Crystal; Space group; System; Theory; Occupied surface-state energy relative to the VBM [eV]; Depth of empty surface states below the conduction band minimum [eV]; Tensile surface stress τ averaged over in-plane directions [N/m]
hexagonal AlRhO₃; P6₃/mmc; (101̄1)-oriented surface, half a layer of Rh termination above 2 O; r2SCAN meta-GGA; 0.26; 1.01; 0.3
HfGeO4; I41/a; (101) surface, ending in HfO over O; r2SCAN meta-GGA; 0.49; 0.35; 1.1